According to optB88-vdW//rev-vdW-DF2, decomposition of surface-bound Ru(cyclo-C(CH2CH2)CHCHCHCHCH) to adsorbed Ru and adsorbed cyclo-C(CH2CH2)CHCHCHCHCH on ruthenium (10-15) (remark: this method puts whole depositions too far uphill) has a ΔE of reaction with adsorbates at infinite separation of 0.24 eV.
According to HSE06 on r²SCAN geometries, an O atom (of a hydroxyl; neighbours Ga at 2.05 Å (which has 5 O), Ga at 2.20 Å (4 O), In at 2.40 Å (7 O); H at 0.984 Å; 0.98 Å from the defect) at interstitial H (charge -1; as a hydroxyl; nearest metals Ga at 2.5 Å, Ga at 2.6 Å, Ga at 2.6 Å, Ga at 2.6 Å and In at 2.6 Å) in a-InGaZnO (In:Ga:Zn = 1:2:1) (remark: such values missed their lab check; a learned potential made the glass; metals trap two of the electrons, and in HSE06 such forms are almost never as stable as charge +1; the sign means little, as η is near 1) has a ¹⁷O NMR quadrupolar coupling parameter C_Q of 4.78 MHz and a quadrupolar asymmetry of 0.89.
According to HSE06 on r²SCAN+rVV10 geometries, P21/c HfO2 doped with 50% Zr on cation sites, the dopants filling adjacent cation planes in turn perpendicular to the b axis of the polar phase (unstrained Hf16Zr16O64 supercell) (remark: not checked against measurements) has a total energy relative to the ferroelectric orthorhombic phase (Pca21) of -65.6 meV per formula unit.
At the r²SCAN-D4//ωB97X-D3(BJ) level, the gas-phase dissociative electron attachment e⁻ + ReO2F3 → ReOF3 + O⁻ (remark: not checked against measurements) shows a thermodynamic energy threshold E_thr at 0 K of 4.67 eV.
According to r²SCAN+rVV10, the reaction Ga* + CF3COOH(g) → Ga(CF3COO)* + H* (on O) at a top Ga atom (originally bonded to 3 O) on β-Ga2O3 (010), clean surface (periodic surface cell, 1.37 nm² in area) (remark: not checked against measurements; the surface is metastable, as it has a lower form) has a reaction energy of the ligand's uptake of -3.49 eV.
According to r²SCAN, an O atom (neighbours Ga at 1.89 Å (which has 3 O), Zn at 1.97 Å (4 O), In at 2.04 Å (5 O); 3.16 Å from the defect) at an O vacancy (charge +1; the missing O was bonded to 2 Ga and 1 Zn; nearest metals Zn at 1.8 Å, Ga at 1.8 Å, Ga at 2.8 Å, Ga at 3.7 Å and In at 3.9 Å) in amorphous InGaZnO4 of low density (5.24 g/cm³) (remark: a learned potential made the glass; this form is never the stable one in HSE06) has a s-channel spin population in the atom's projector augmented-wave sphere of 0.004 electrons and an α minus β p-electron population in the atom's PAW sphere of 0.056 electrons.
At the LAK ΔSCF on r²SCAN geometries level, a Zn atom (neighbours O at 1.96, 1.99, 2.01 and 2.09 Å; nearest metal Zn at 3.03 Å) in amorphous In-Zn-O with In:Zn = 1:2 (non-defective cell, melt-quench realization 1) (remark: not checked against measurements; a learned potential made the glass) shows a Zn 2p core-level binding energy shift relative to the Zn average in the defect-free film of 0.07 eV.
According to ωB97M-V//ωB97X-D3(BJ), the gas-phase dissociation nacnac⁻ → CH3NC(CH3)CHC(CH3)N + CH3⁻ (parent molecule: the neutral radical of the N,N'-dimethyl-2,4-pentanediiminato ligand) (remark: not checked against measurements) has a dissociation energy at 0 K of 4.68 eV.
According to DD-PBE0 on HSE06 geometries, Co on a lattice site in diamond cubic silicon (charge -1, spin 1, about Cs symmetry, nucleus: Si with 1 Co at 2.33 Å and 3 Si at 2.34 to 2.37 Å, 2.33 Å from the atom with the most spin) has a ∫(ρ↑ − ρ↓) dV over the atom's Voronoi cell of -0.026 electrons.
According to GGA-PBEsol, Ba-doped monoclinic Hf0.5Zr0.5O2 (P21/c) with Ba on 3.12% of cation sites and charge-compensating vacancies on 1.56% of O sites (polar-phase (111) in-plane lattice, ε∥ = +2%, this phase in its lowest-energy epitaxial orientation, single quasirandom Zr16Hf15BaO63 supercell) (remark: not checked against measurements) has a pseudocubic short-axis length of 4.957 angstrom, an intermediate pseudocubic lattice constant of 5.131 angstrom and a longest edge of the pseudocubic cell of 5.327 angstrom.
At the LAK ΔSCF on r²SCAN geometries level, an O atom (neighbours Ga at 1.83 Å (which has 4 O), Zn at 1.93 Å (4 O), Zn at 1.97 Å (5 O)) in amorphous Ga-Zn oxide (Ga:Zn = 1:1) (defect-free, quenched sample 1) (remark: not checked against measurements; a learned potential made the glass) shows an O 1s core-level binding energy shift relative to the O average in the defect-free film of -0.33 eV.
At the r²SCAN+rVV10 level, C2F4 on the (101) face of low-cristobalite SiO2 bearing 4.9 single silanol groups per nm² (coverage 0.61 per nm², reacted: C2HOF4 (with OH from the surface, on Si)) (remark: this method missed its lab check; other products may be lower) shows a reactive adsorption energy E_ads vs. gas-phase adsorbate (more negative = stronger binding) of -0.84 eV.
At the transition-state theory on r²SCAN+rVV10 level, the reaction O-H* + HfCp2Me2 → O-Hf(C5H5)2Me* + CH4 (HfCp2Me2 = bis(cyclopentadienyl)dimethylhafnium) on beta-Si3N4 (0001) with 6.0 OH and 6.0 NH groups per nm² (at a gas pressure of 10 Pa, in a 1.50 nm² simulation cell) (remark: this method missed its lab check on sticking probabilities; the slab has a lower form) shows a base-10 logarithm of the per-site net rate in s⁻¹ at 150 °C, assuming no competing reactions of 1.1, a base-10 logarithm of the per-site net rate in s⁻¹ at 250 °C, assuming no competing reactions of 0.5, a base-10 logarithm of the per-site net rate in s⁻¹ at 350 °C, assuming no competing reactions of 0.2 and a base-10 logarithm of the per-site net rate in s⁻¹ at 450 °C, assuming no competing reactions of -0.1.
At the LC-ωPBE-D3(BJ)/SMD//B3LYP-D4 level, the aqueous cleavage of the Hf-O bond of Hf(OH)3-OHf(OH)3 (a cluster model of HfO2) by HBr (3 further explicit waters, etchant at 1 mol/L, its parts already together, a path on which the metal first binds the new group) (remark: this method missed its lab check; the metal has fewer neighbors than in many solids, so may react far more easily than its film; the metal may hold too few waters; ωB97M-V's barriers on metals are below measured ones; forms with a further bridge, which can be much lower, were left out) shows a ΔG‡ at 25 °C (maximum rise in G from the reactants or any prior minimum) of 57.7 kJ/mol and a log10 k (Eyring, per bond, k in s⁻¹, 25 °C, 1 M preassociated etchant) of 2.7.
At the PBEsol on HSE06 geometries level, the complex formed by a Si vacancy defect and As incorporated on the Si sublattice in 4H-silicon carbide (4H polytype, charge -2, spin 1/2, on the quasi-cubic site of Si and the quasi-cubic site of Si, about C1 symmetry, nucleus: C with 3 Si at 1.83 to 1.84 Å, with the most spin) shows an isotropic ¹³C hyperfine coupling constant of 74.7 MHz, a dipolar part of the ¹³C hyperfine interaction, (A∥ − A_iso)/2 of 45.3 MHz and a ∫(ρ↑ − ρ↓) dV over the atom's Voronoi cell of 0.519 electrons.
According to transition-state theory on r²SCAN+rVV10, the reaction Si-N + H2S → Si-SH + H-N of one molecule with one Si-N bond in a-SiN:H with 20 at.% H (Si44N62H26 model) (one representative bond, length 1.77 Å, reacting Si center with 1 H and 3 N neighbors, departing N with 3 Si at 106° and 126° relative to the bond) (remark: not checked against measurements; the glass is a bond-switching model; other bonds change too; the highest of 2 saddles; rough, as the saddle's unstable mode wasn't resolved; a higher saddle may lie on the way; no tunnelling or back reaction) has a lg A at 25 °C (prefactor A in s⁻¹, incl. ZPVE contribution) of 13.4, a log10(k/s⁻¹) at 400 °C, with the molecule already next to the bond of 5.9, a log10 per-bond rate (s⁻¹, equilibrated with 1 bar of gas, 400 °C) of -13.7, a lg A at 400 °C (prefactor A in s⁻¹, incl. ZPVE contribution) of 13.2, a log10(k/s⁻¹) at 900 °C, with the molecule already next to the bond of 8.9 and a log10 per-bond rate (s⁻¹, equilibrated with 1 bar of gas, 900 °C) of -6.0.
At the scalar-relativistic r²SCAN level, an isolated pair of neutral Si and La atoms (lowest electronic state found, positive if the La end is positive) shows a permanent dipole moment (PDM) at R = 0.25 Å of 0.11 D, a permanent dipole moment (PDM) at R = 0.3 Å of -0.32 D, a permanent dipole moment (PDM) at R = 0.35 Å of -4.79 D, a permanent dipole moment (PDM) at R = 0.4 Å of -4.39 D, a permanent dipole moment (PDM) at R = 0.45 Å of -1.97 D and a permanent dipole moment (PDM) at R = 0.5 Å of -1.80 D.
According to a collision-limit estimate on ωB97M-V//PBE0-D3(BJ), the gas-phase reaction WF2Cl4 → WFCl4 + F (remark: not checked against measurements) has an upper limit of log10 k∞ (k∞ in s⁻¹) at 200 °C of -21.8, an upper limit of log10 k∞ (k∞ in s⁻¹) at 300 °C of -14.8 and an upper limit of log10 k∞ (k∞ in s⁻¹) at 400 °C of -9.9.
At the r²SCAN+rVV10 level, the etch step SF4(g) → F (on 1 Mg) + SF3 (on 2 Mg and 1 O) (SF4 breaking its S-F bond) on clean MgO(100) surface (simulation box with 1.41 nm² in-plane area) (remark: the saddle covers only a later part of the step; so low a frequency is only rough) shows a lower limit for the imaginary reaction-coordinate frequency of the activated complex of 131 cm^-1.
According to rev-vdW-DF2//r²SCAN+rVV10, the reaction Hf(NMe2)4 → Hf(NMe2)3* + NMe2* (Hf(NMe2)4 = tetrakis(dimethylamido)hafnium) at a full inhibitor layer of 1-hexyne (bound by BuCCH → C6H9* + ½ H2; 5.4 per nm²), less one molecule per cell, on bare W(110) (1.48 nm² cell) (remark: not checked against measurements; from a constrained structure, not a true saddle) has a TS energy relative to separated reactants of 4.27 eV, an activation barrier relative to the adsorbed state of 4.75 eV and a transition-state destabilization by the inhibitor (positive if raised), inhibited minus uninhibited surface at their respective best sites of 7.27 eV.
At the B3LYP-D4/C-PCM level, the second transition state in the aqueous cleavage of the Si-O bond of Si(CH3)(OH)2-OSiH3 (a cluster model of a low-k organosilicate) by HF2⁻ with NH4⁺ (3 further explicit waters, etchant at 1 mol/L, its parts already together, associative path; at this point: Si-O breaks and H transfer) shows a length of the Si–O bond to the leaving group of 2.349 angstrom and an imag. freq. (abs. value) of 114 cm^-1.
At the dielectric-dependent range-separated hybrid r²SCAN level, Te substituting for Se in free-standing monolayer 1T-SnSe2 shows a favored charge state with the Fermi energy at the gap centre of 0.00 e, a most positive thermodynamically stable charge of 2 e and a minimum stable charge state of 0.00 e.
According to r²SCAN+rVV10, tungsten cluster (n = 5) on a bare alpha-phase Al2O3(0001) substrate (no chemical reaction with the support) (remark: this method missed its lab check; the flat form isn't level) has an energy of the heaped or upright form less the flat-lying form of -0.79 eV.
At the CCSD(T)//ωB97X-D3(BJ) level, the addition channel of the gas-phase WOCl4 + H2 reaction leading to WH(OH)Cl4 (remark: not checked against measurements; its basis overbinds saddles with such heavy atoms, so the barrier is probably too low) shows a singlet TS enthalpy relative to isolated reactants (T = 298 K) of 201.9 kJ/mol.